Calculated properties

cubic Au$_8$Ca$_3$ in Im-3m, at 1.5 GPa by SCAN => electronic density of states near the Fermi level (within about 0.4 eV) 0.384 states/eV per atom
orthorhombic AlBNP in Amm2 by r²SCAN (remark: doubtful) => electronic density of states near the Fermi level (within about 0.4 eV) 0.107 states/eV per atom
orthorhombic Al$_8$CuNi$_6$Pt in Pmmm by GGA-PBE => electronic density of states near the Fermi level (within about 0.4 eV) 0.353 states/eV per atom
orthorhombic MoWNb$_2$Se$_8$ in Pmm2 by r2SCAN+D3(BJ) => electronic density of states near the Fermi level (within about 0.4 eV) 0.439 states/eV per atom
trigonal WTaS$_2$Se$_2$ in P3m1, biaxially strained by +0.5% in the (0001) plane by r2SCAN+D3(BJ) => electronic density of states near the Fermi level (within about 0.4 eV) 0.319 states/eV per atom, strain energy 0.719 meV atom⁻¹, mean in-plane stress σ$_∥$ (positive = tensile) 1.275 GPa
RuCoIr2Si8 in P2/m, -3% uniaxial strain along [010] by vdW-DF-cx => electronic density of states near the Fermi level (within about 0.4 eV) 0.421 states/eV per atom
trigonal Al$_2$Nb$_3$Hf$_3$C$_4$ in P-3m1, under uniaxial strain of +1.5% in the [0001] direction by revPBE => electronic density of states near the Fermi level (within about 0.4 eV) 0.313 states/eV per atom
orthorhombic NbZr$_2$HfO$_8$ in Pmm2, under uniaxial strain of +0.8% in the [001] direction by GGA-PBE (remark: doubtful) => electronic density of states near the Fermi level (within about 0.4 eV) 0.261 states/eV per atom
monoclinic CrMo$_5$N$_6$ in C2/m, (001) in-plane biaxial strain of -3%, no out-of-plane cell relaxation by GGA-PBEsol => electronic density of states near the Fermi level (within about 0.4 eV) 0.521 states/eV per atom, strain energy 49.56 meV atom⁻¹, mean in-plane stress σ$_∥$ (positive = tensile) -29.51 GPa
trigonal Sc$_2$YN$_3$ in P-3m1, biaxially strained by +0.5% in the (0001) plane by GGA-PBEsol => electronic density of states near the Fermi level (within about 0.4 eV) 0.041 states/eV per atom, strain energy 0.760 meV atom⁻¹, mean in-plane stress σ$_∥$ (positive = tensile) 2.157 GPa
trigonal Bi$_3$Ba$_2$KO$_9$ in P-3m1, same cell size and shape as KBa$_2$Nb$_3$O$_9$ by WC => electronic density of states near the Fermi level (within about 0.4 eV) 0.083 states/eV per atom
trigonal Al$_4$Ga$_2$N$_3$Sb$_3$ in P3m1 by rVV10 => electronic density of states near the Fermi level (within about 0.4 eV) 0.311 states/eV per atom